Computed values

With r2SCAN, we obtain for an O atom (bonded to 3 In at 2.10 to 2.12 Å) in amorphous In-Ga oxide (In:Ga = 1:1) (defect-free, quenched sample 5) (remark: such values missed their lab check; a learned potential made the glass) a quadrupole coupling C_Q of ¹⁷O of 4.68 MHz and a field-gradient asymmetry η of 0.79.

Calculations on an O atom (bonded to 2 In and 1 Zn; 3.99 Å from the defect) at an O vacancy (charge 0; the missing O was bonded to 3 In; nearest metals In at 1.6 Å, In at 1.7 Å, In at 2.0 Å and In at 3.8 Å) in amorphous In-Zn oxide (In:Zn = 5:1) with r2SCAN (remark: such values missed their lab check; a learned potential made the glass) yield a quadrupole coupling C_Q of ¹⁷O of 4.81 MHz and a field-gradient asymmetry η of 0.42.